Calculated properties

| Formula | Case | Theory | Remark | Result |
|---|---|---|---|---|
| O vacancy with added F near the interface of monoclinic HfO2(001) on amorphous SiO2 | interface 2, 0.5 Å deep in the monoclinic HfO2 | HISS | one site in one model; includes a wider rearrangement of the stack; not checked against measurements | passivation reaction energy (negative if exothermic) exchanging atoms with F2 molecules (Fermi level at mid-gap of monoclinic HfO2) -5.37 eV; passivation reaction energy (negative if exothermic) from HF, releasing 1/2 H2 (Fermi level at mid-gap of monoclinic HfO2) -2.33 eV |
| interfacial N dangling bond backed by three Ga, with F added, in HfO2/GaN(0001) | in the GaN, 1.2 Å away from interface 2 with HfO2, nitrogen face (000-1) | HISS | one site in one model; the site was built around H, so may be tight; a lower structure may be missing; the passivant doesn't stay bonded at the defect; the defect moves or rebonds away from this site; its depth differs with its charge; not checked against measurements | reaction energy ΔE of passivation by atom exchange with F2 molecules, for a Fermi level in the middle of the GaN band gap (ΔE < 0 if exothermic) -2.51 eV; HF-based passivation reaction energy with 1/2 H2 by-product (negative if exothermic), Fermi energy at mid-gap of GaN 0.53 eV |
| O vacancy with added F near the amorphous HfO2/amorphous InGaZnO4 interface | depth in a-InGaZnO4 = 2.0 Å, relative to interface 2 | HISS | one site in one model; a nearby site is lower; a lower state of another sort isn't counted; a lower structure may be missing; not checked against measurements | reaction energy of passivation with F2 as the atomic reservoir, E_F at midgap of amorphous InGaZnO4 (negative if exothermic) -2.64 eV; energy change on passivation from HF, evolving 1/2 H2, with the Fermi level at midgap of amorphous InGaZnO4 (exothermic < 0) 0.40 eV |
| O vacancy with added F near the Al2O3/In-terminated InAs(001) interface | 0.4 Å into the amorphous Al2O3 from interface 1, the upper cation-terminated (001) face of InAs against Al2O3 | r2SCAN meta-GGA | one site in one model; includes a wider rearrangement of the stack; a lower structure may be missing; not checked against measurements | reaction energy ΔE of passivation by atom exchange with F2 molecules, for a Fermi level in the middle of the InAs band gap (ΔE < 0 if exothermic) -4.98 eV; HF-based passivation reaction energy with 1/2 H2 by-product (negative if exothermic), Fermi energy at mid-gap of InAs -2.16 eV |
| an As dangling bond (backed by three Ga) with added F near the interface of HfO2 on GaAs(110) | 1.1 Å into the GaAs from interface 2, the lower (110) face of GaAs against HfO2 | HSE06 hybrid DFT | one site in one model; the site was built around H, so may be tight; a lower structure may be missing; the passivant doesn't stay bonded at the defect; the defect moves or rebonds away from this site; its depth differs with its charge; not checked against measurements | reaction energy ΔE of passivation by atom exchange with F2 molecules, for a Fermi level in the middle of the GaAs band gap (ΔE < 0 if exothermic) -4.20 eV; HF-based passivation reaction energy with 1/2 H2 by-product (negative if exothermic), Fermi energy at mid-gap of GaAs -1.30 eV |
| C dangling bond (backed by three Si, a C adatom over a second-layer C) with added F near the interface of SiO2 on the polar faces of 4H-SiC (model 2) | depth 0.4 Å in a-SiO2 from interface 1, on Si-face 4H-SiC (0001) | HISS | one site in one model; the site was built around H, so may be tight; a lower structure may be missing; not checked against measurements | reaction energy of defect passivation against molecular F2, with the Fermi level half the band gap above the 4H-SiC valence band edge (positive if endothermic, negative if exothermic) -3.08 eV; reaction energy of passivation by HF with 1/2 H2 released (negative if exothermic), E_F at mid-gap of 4H-SiC -0.04 eV |
| missing oxygen atom with 2 added fluorine atoms near the Si(001)/Si4O5N2 interface | depth in a-Si4O5N2 = 4.7 Å, relative to interface 1 | HISS | one site in one model; the defect moves or rebonds away from this site; its rebonding leaves an atom further out short of a bond; its depth differs with its charge; not checked against measurements | energy of the passivation reaction with respect to free F2 molecules, for a Fermi level at the center of the Si bandgap (negative values exothermic) -11.70 eV; passivation reaction energy (negative if exothermic) from 2 HF, releasing H2 (Fermi level at mid-gap of Si) -5.62 eV |
| Si_2Ge≡Ge• dangling bond with added F, near the SiO2/relaxed Si0.5Ge0.5(001) interface | 0.6 Å deep in Si0.5Ge0.5, measured from interface 2 | HISS | one site in one model; the site was built around H, so may be tight; a lower structure may be missing; not checked against measurements | reaction energy ΔE of passivation by atom exchange with F2 molecules, for a Fermi level in the middle of the Si0.5Ge0.5 band gap (ΔE < 0 if exothermic) -4.02 eV; HF-based passivation reaction energy with 1/2 H2 by-product (negative if exothermic), Fermi energy at mid-gap of Si0.5Ge0.5 -0.98 eV |
| missing oxygen atom with 2 added fluorine atoms near the Si(001)/Al2O3 interface | 0.2 Å into amorphous Al2O3 from interface 1, the upper Si(001) face against Al2O3 | r2SCAN meta-GGA | one site in one model; not checked against measurements | energy of the passivation reaction with respect to free F2 molecules, for a Fermi level at the center of the Si bandgap (negative values exothermic) -8.19 eV; passivation reaction energy (negative if exothermic) from 2 HF, releasing H2 (Fermi level at mid-gap of Si) -2.56 eV |
| near-interface V_S–F complex for h-BN on single-layer MoS2 | within 1L MoS2, 1.5 Å away from interface no. 1 | HISS | one site in one model; the defect moves or rebonds away from this site; includes a wider rearrangement of the stack; not checked against measurements | energy of the passivation reaction with F2 molecules as the atom reservoir, Fermi level at the mid-gap of monolayer MoS2, exothermic < 0 -3.82 eV; passivation reaction energy (negative if exothermic) from HF, releasing 1/2 H2 (Fermi level at mid-gap of monolayer MoS2) -0.78 eV |
| an O vacancy with added F near the interface of SiO2 on GaN(1-100) | 0.7 Å into the amorphous SiO2 from interface 1 | r2SCAN meta-GGA | one site in one model; not checked against measurements | reaction energy ΔE of passivation by atom exchange with F2 molecules, for a Fermi level in the middle of the GaN band gap (ΔE < 0 if exothermic) -4.92 eV; HF-based passivation reaction energy with 1/2 H2 by-product (negative if exothermic), Fermi energy at mid-gap of GaN -2.10 eV |
| O vacancy with added F near the amorphous HfO2/amorphous Al2O3 interface | depth in a-Al2O3 = 0.1 Å, relative to interface 1 | HISS | one site in one model; the defect moves or rebonds away from this site; a lower structure may be missing; includes a wider rearrangement of the stack; not checked against measurements | reaction energy of passivation with F2 as the atomic reservoir, E_F at midgap of amorphous HfO2 (negative if exothermic) -3.37 eV; energy change on passivation from HF, evolving 1/2 H2, with the Fermi level at midgap of amorphous HfO2 (exothermic < 0) -0.33 eV |